Computed values

Ga2CuAgTe3Se (Pc) | HSE (remark: doubtful: it includes the strain energy of another functional's geometry) | relative energy taking the P1 atomic ordering with 67% unlike-species pairs as zero 34.38 meV atom⁻¹
Zr2HfS5Te (P1), P1 ordered phase, 44% dissimilar pairs | PET-OMat-S+D3(BJ) (machine-learned potential) | relative energy taking the P1 atomic ordering with 67% unlike-species pairs as zero -0.162 meV atom⁻¹
CuAgAl2S2Te2 (C2), P1 order with 50% unlike pairs | r²SCAN | relative energy taking the P1 atomic ordering with 67% unlike-species pairs as zero 20.64 meV atom⁻¹
CdAg2GeTe3S (P1), P1 ordered phase, 50% dissimilar pairs | TPSSh (remark: doubtful: it includes the strain energy of another functional's geometry) | relative energy taking the P1 atomic ordering with 67% unlike-species pairs as zero 10.46 meV atom⁻¹
In2MgSeSTe2 (Pc) | r2SCAN+SOC (remark: doubtful: it includes the strain energy of another functional's geometry) | relative energy taking the P1 atomic ordering with 67% unlike-species pairs as zero 12.15 meV atom⁻¹
Zr3S2Te2Se2 (P1), P1 ordered phase, 60% dissimilar pairs | GAM (remark: doubtful: it includes the strain energy of another functional's geometry) | relative energy taking the P1 atomic ordering with 67% unlike-species pairs as zero 0.609 meV atom⁻¹
Zn5Te2SSe2 (P1), P1 ordered phase, 39% dissimilar pairs | Stillinger-Weber (force field) | relative energy taking the P1 atomic ordering with 67% unlike-species pairs as zero 1.555 meV atom⁻¹
In5As2P2Sb (P1), P1 order with 44% unlike pairs | GGA-PBEsol | relative energy taking the P1 atomic ordering with 67% unlike-species pairs as zero 1.692 meV atom⁻¹